Simulation summary

gas-phase dissociation AlMe3(AsH3) → AlMe3 + AsH3 by CCSD(T)//ωB97X-D3(BJ) (remark: not checked against measurements) -> bond dissociation energy at 0 K 0.30 eV
gas-phase dissociative ionization e⁻ + AlF3(OMe2) → AlF2(OMe2) + F⁺ + 2 e⁻ by PBE0-D3(BJ)//ωB97X-D3(BJ) (remark: not checked against measurements) -> thermodynamic threshold (T = 0 K) 24.28 eV
gaseous NbO2(OH), name: hydroxodioxoniobium by binary-encounter-Bethe (BEB) theory on Hartree-Fock orbitals with an ωB97M-V threshold (remark: not checked against measurements; Hartree-Fock's electronic state may differ from DFT's) -> total ionization cross section at an incident electron energy of 100 eV 8.50 Å², total ionization cross section at an incident electron energy of 200 eV 7.33 Å², total ionization cross section at an incident electron energy of 500 eV 4.61 Å², total ionization cross section at an incident electron energy of 1000 eV 2.87 Å²
tetragonal P42/nmc HfO<sub>2</sub> with Sr substituting 3.12% of the cation sites and charge-compensating vacancies on 1.56% of the O sites, in-plane cell vectors of the polar phase's (111) plane scaled by +3% biaxial strain, own orientation of lowest energy, one special quasi-random Hf<sub>31</sub>SrO<sub>63</sub> cell by r2SCAN+rVV10 (remark: not checked against measurements; the tetragonal cell is distorted, and is tetragonal only on average) -> orientationally averaged ε<sub>∞</sub> 4.65
wolfram (Im-3m, cubic), shear plane (112), shear direction [11-1], remaining stresses zero by r²SCAN -> lowest vibrational frequency of a small supercell strained 21% in shear (rigid translations removed, imaginary shown as negative) 2.77 THz, lowest vibrational frequency of a small supercell strained 28% in shear (rigid translations removed, imaginary shown as negative) 1.92 THz
bare Ru(0001) vs. methylated amorphous SiO<sub>2</sub> standing in for SiOCH, σ(Si-CH<sub>3</sub>) = 2.8 nm⁻², σ(OH) = 1.4 nm⁻², initial uptake of tricarbonyl(2,3-dimethylbutadiene)ruthenium after the inhibitor aniline (100 Pa; a full layer wherever it stays), precursor pressure of 10 Pa by transition-state theory on r2SCAN+rVV10 (no better than guessing on published processes) (remark: this method missed its lab check on sticking probabilities; first steps on ideal surfaces, not a film's selectivity; one patch of a glass that a learned potential made; the slab may have a lower form; this approach missed its lab check on selectivity; uptake on Ru(0001) may be too high; uptake on SiOCH is rough) -> log10(R_Ru(0001)/R_SiOCH) for uptake at 150 °C 13.3
surface reaction between Al(CH<sub>3</sub>)<sub>3</sub>F* and MoOF<sub>3</sub>* giving Al(CH<sub>3</sub>)<sub>2</sub>F* and MoO(CH<sub>3</sub>)F<sub>3</sub>* on molybdenum (110) by rev-vdW-DF2 (remark: this method missed its lab check; a lower minimum lies just before the saddle; only an estimate, as no saddle converged; further bonds break past the saddle) -> E<sub>a</sub> relative to separately adsorbed reactants 0.31 eV
gaseous ZrOI2, name: diiodooxozirconium by ωB97X-D3(BJ) -> zero-point energy 0.110 eV
amorphous In-Ga-O with In:Ga = 3:1, O atom (bonded to 2 In and 2 Ga at 1.89 to 2.45 Å), melt-quench model no. 1, without defects by r2SCAN with semicore states (remark: such values missed their lab check; a learned potential made the glass) -> C_Q(¹⁷O) 3.11 MHz
bare W(110) versus amorphous Si3N4 with 4.3 NH2 and 4.3 NH per nm², initial uptake of Mo(CO)6 after the inhibitor 2,2,6,6-tetramethyl-3,5-heptanedione (enol) (100 Pa; a full layer wherever it stays), precursor at 10 Pa by transition-state theory on optB88-vdW//r2SCAN+rVV10 (no better than guessing on published processes) (remark: r2SCAN+rVV10 missed its lab check on sticking probabilities; first steps on ideal surfaces, not a film's selectivity; one patch of a glass that a learned potential made; the slab has a lower form; this approach missed its lab check on selectivity; uptake on W(110) is rough) -> log10(R_W(110)/R_Si<sub>3</sub>N<sub>4</sub>) for uptake at 150 °C 7.2, log10(R_W(110)/R_Si<sub>3</sub>N<sub>4</sub>) for uptake at 250 °C 5.5, log10(R_W(110)/R_Si<sub>3</sub>N<sub>4</sub>) for uptake at 350 °C 4.3
P21/c monoclinic HfO<sub>2</sub> with 12.5% Al and 6.25% Si cation-site substitution and 3.12% compensating O-site vacancies, 0 GPa, Hf<sub>26</sub>Al<sub>4</sub>Si<sub>2</sub>O<sub>62</sub> quasirandom supercell, single configuration by DFT-LDA -> mean static dielectric constant at fixed strain 17.7, lowest eigenvalue of the clamped static dielectric tensor 15.5, middle eigenvalue of the static dielectric tensor at fixed strain 18.3, largest eigenvalue of the static dielectric tensor at fixed strain 19.2
Lu adatom on Al/Lu-terminated C15 Al2Lu(110), without reconstruction, thermodynamically most stable termination by RPBE (remark: the same calculation in r2SCAN missed its lab check on pure metals' adatoms; its lowest form is Lu on Al's site plus Al adatom; a lower path may exist; this ideal face wouldn't be stable in equilibrium) -> E<sub>m⊥</sub>, migration barrier perpendicular to the [-110] direction 2.01 eV, sum of formation and migration energies for diffusion across [-110], stoichiometric composition at 300 °C 2.39 eV, migration energy perpendicular to [-110] referenced to the lowest metastable state on the path 1.75 eV
pair of neutral Zn and Sr atoms in vacuum, lowest state found, repulsive part of V(R), classical collision of moving Sr with stationary Zn, lab-frame projectile energy by scalar-relativistic r2SCAN (remark: not checked against measurements) -> nuclear stopping cross-section ε<sub>n</sub> at an incident energy of 234 eV 467 eV Å², nuclear stopping cross-section ε<sub>n</sub> at an incident energy of 702 eV 854 eV Å², nuclear stopping cross-section ε<sub>n</sub> at an incident energy of 2340 eV 1590 eV Å², nuclear stopping cross-section ε<sub>n</sub> at an incident energy of 7020 eV 2510 eV Å²
ZrO<sub>2</sub>:Ce (Pca2₁, Ce on 18.8% of cation sites), no applied stress, one quasirandom Zr<sub>26</sub>Ce<sub>6</sub>O<sub>64</sub> supercell, single-domain homogeneous reversal, Pbcm-mediated, O crossing from one side of the cation planes to the other by GGA-PBEsol (remark: not checked against measurements) -> polarisation switching barrier 126.7 meV per formula unit, energy of the polarization-reversed state with respect to the starting state, for a fixed dopant arrangement 1.1 meV per formula unit, ½ΔP on switching, c-axis component 75.8 μC cm⁻²
SiH3 adsorbed on Ru(0001), with a quarter layer of O in hcp hollows (2×2), coverage 0.99 per nm², intact by rev-vdW-DF2 (remark: not checked against measurements; at best metastable, as a reacted form is lower in r2SCAN+rVV10) -> ΔE<sub>ads</sub> (negative means binding) -3.09 eV
an O vacancy in amorphous Ga-Zn oxide (Ga:Zn = 1:1), mean over 5 sites with 1 Ga + 3 Zn around the O site by HSE (remark: a learned potential made the glass; not checked against measurements; the RPA puts such levels lower in energy) -> trap depth of ε(+2/0) below the CBM, no hop between the two charge states 0.66 eV
yttrium-doped HfO<sub>2</sub> in the polar Pca2_1 phase, Y on 12.5% of cation sites with compensating V_O on 3.12% of O sites, coherently strained (001) film, 0% biaxial, disorder represented by one Hf<sub>28</sub>Y<sub>4</sub>O<sub>62</sub> quasirandom cell, single ferroelectric domain, 1-axis long, 3-axis parallel to the fluorite-referenced polarization by r²SCAN (remark: not checked against measurements) -> d33,f (clamped film, out-of-plane) -1.89 pm/V
TiN(111) slab with F adatoms filling all the positions that would continue the N sublattice, reaction Ru(tmm)(CO)3 → Ru(tmm)(CO)2* + CO (Ru(tmm)(CO)3 = tricarbonyl(trimethylenemethane)ruthenium), surface cell area 0.93 nm², p = 10 Pa by transition-state theory on r2SCAN+rVV10 (remark: this method missed its lab check on sticking probabilities; a higher saddle may lie on the way) -> activation energy of the reaction from the adsorbed state, from the local Arrhenius slope at 250 °C 1.91 eV, log10 A (s⁻¹), reaction from the adsorbed state, 250 °C 14.1, log10[k(250 °C)/s⁻¹] for the adsorbed precursor state reacting -4.2, lg of the reactive collision probability at the surface at 250 °C -18.1
amorphous InGaZnO_x (In/Ga/Zn molar ratio 1/3/6), Zn atom (bonded to 4 O; 3.79 Å from the defect) at an O vacancy (charge 0; the missing O was bonded to 1 Ga and 3 Zn; nearest metals Zn at 1.4 Å, Zn at 1.6 Å, Zn at 2.0 Å, Ga at 2.5 Å and Zn at 2.9 Å) by r²SCAN (remark: not checked against measurements; a learned potential made the glass; with the core hole its sign may differ) -> Zn 1s XPS binding energy shift (initial-state approximation) referenced to the mean of all Zn sites in the defect-free film 0.14 eV, Zn 1s binding energy shift in the initial-state approximation, relative to the same atom without the defect -0.02 eV
gas-phase dissociative ionization e⁻ + SiBr(NMe2) → SiBr⁺ + NMe2 + 2 e⁻ by CCSD(T)//ωB97X-D3(BJ) (remark: not checked against measurements) -> thermodynamic threshold (T = 0 K) 11.31 eV
the gas-phase dissociative ionization e⁻ + Hf(CF3)Cl3 → HfCl3 + CF3⁺ + 2 e⁻ by PBE0-D3(BJ)//ωB97X-D3(BJ) (remark: not checked against measurements) -> thermodynamic threshold (T = 0 K) 12.09 eV
In,Nb-codoped polar orthorhombic HfO<sub>2</sub> (Pca2₁) with 3.12% In and 3.12% Nb on the cation sites, σ = 0, one Hf<sub>30</sub>InNbO<sub>64</sub> SQS supercell, coherent polarization reversal with polar/spacer layer exchange by r2SCAN+rVV10 (remark: this method missed its lab check; real films switch at far lower fields) -> intrinsic coercive field from the maximum slope of the switching path, forward 15.6 MV/cm, backward-switching intrinsic E<sub>c</sub>, from the steepest gradient of the energy–polarization path 15.5 MV/cm
unsupported (011) nanosheet comprising 5 cationic layers of orthorhombic Pbcn-HfO<sub>2</sub>, pristine surface, indexed using lattice parameters 4.9, 5.7 and 5.2 Å by r2SCAN+rVV10 (remark: the same calculation in HSE06 missed its lab check; it may have no barrier to the lower form; only metastable; the k-mesh can miss a band edge) -> bulk-referenced ionization potential (average of the two surfaces) 6.87 eV
monoclinic (P21/c) Hf0.5Zr0.5O2 with S on 6.25% of the anion sites, 0 GPa, Hf<sub>16</sub>Zr<sub>16</sub>O<sub>60</sub>S<sub>4</sub> quasirandom supercell, single configuration by r2SCAN+rVV10 -> density (ρ) 7.954 g/cc, effective polar optical phonon frequency 324 cm-1
HfF<sub>4</sub>(100) slab, reaction Hf* + 4 F* + SiBr4(g) → Hf vacancy + HfF3Br(g) + SiFBr3(g) at a top Hf atom (originally bonded to 6 F), 1.52 nm² surface cell by r2SCAN+rVV10 (remark: this method missed its lab check on which materials etch) -> net reaction energy per atom removed 3.27 eV
gaseous TaH2F3, name: trifluorodihydridotantalum by ωB97X-D3(BJ) -> Ta partial atomic charge (Hirshfeld) 0.84 e, Hirshfeld charge on each H atom -0.11 e, lowest Hirshfeld (stockholder) charge at any one fluorine centre -0.22 e, Hirshfeld charge of the most positive fluorine atom -0.20 e
indium gallium zinc oxide (P2/m, monoclinic), zinc–oxygen divacancy (V<sub>Zn</sub>–V<sub>O</sub>), ordered-cation cell, O site, neighbours 2 Ga + 2 Zn, d<sub>avg</sub> = 1.99 Å, M = 0 μB (q = +2), M = 1 μB (q = +1), metastable at q = +1 by DD-r2SCAN (remark: one charge is never the lowest (negative U)) -> (+/2+) defect level above the top of the valence band 3.54 eV, (+/2+) defect level below the bottom of the conduction band 0.54 eV
reaction Ni(acac)* + H* → Ni* + Hacac* on Ni/Si-terminated NiSi(111), Hacac: acetylacetone (enol), acac: acetylacetonate by rev-vdW-DF2 (remark: the barrier may be far too high, as the path may not begin at the reactant's lowest pose) -> TS Ni···O distance (bond cleavage) 2.97 Å, r(O···H) of the newly forming bond in the transition structure 1.37 Å, magnitude of the imaginary vibrational wavenumber at the saddle point, slab kept rigid 672 cm-1, q<sub>ads</sub>(TS), net Bader charge -1.03 e, ΔZPE‡ (forward) -0.09 eV
wurtzite AlN (P63mc), B on Al's site next to a vacancy of Al, charge 0, spin 3/2, about C1 symmetry, nucleus: Al with 4 N at 1.86 to 1.93 Å, 3.57 Å from the atom with the most spin by r2SCAN on HSE06 geometries -> ²⁷Al nuclear quadrupole coupling constant (NQCC) 4.13 MHz, spin density integrated over the atom's Voronoi cell -0.002 electrons
gas-phase dissociative ionization e⁻ + InMe3(PMe3) → InMe2(PMe3)⁺ + CH3 + 2 e⁻ by PBE0-D3(BJ)//ωB97X-D3(BJ) (remark: not checked against measurements) -> thermodynamic threshold (T = 0 K) 7.43 eV
methylated amorphous SiO<sub>2</sub> with 2.8 × 10¹⁴ Si-CH<sub>3</sub>/cm² and 1.4 × 10¹⁴ OH/cm² (SiOCH model), (2,4-dimethylpentadienyl)(ethylcyclopentadienyl)ruthenium adsorbed on a full inhibitor layer of bis(dimethylamino)dimethylsilane (bound by SiMe2(NMe2)2 + H* → SiC4H12N* + C2H7N; 0.7 per nm²), 1.45 nm² supercell by HSE06-D3(BJ)//r2SCAN+rVV10 (remark: not checked against measurements; one patch of a glass that a learned potential made; the slab may have a lower form) -> molecular adsorption energy (negative if bound) -0.83 eV
amorphous SrTiO3, reaction Sr-O + H2O → Sr-OH + H-O of one molecule with one Sr-O bond, at one 2.59 Å bond picked as typical, with the attacked Sr bonded to 7 O, and the leaving O to 1 Ti and 3 Sr at angles of 89°, 97° and 110° to the bond by transition-state theory on r2SCAN+rVV10 (remark: not checked against measurements; a learned potential made the glass; other bonds change too; the attacked bond doesn't fully break; no tunnelling or back reaction) -> log₁₀ A (pre-exponential factor A in s⁻¹, with zero-point correction, 25 °C) 15.3, log₁₀ A (pre-exponential factor A in s⁻¹, with zero-point correction, 400 °C) 14.4, log₁₀ A (pre-exponential factor A in s⁻¹, with zero-point correction, 900 °C) 14.2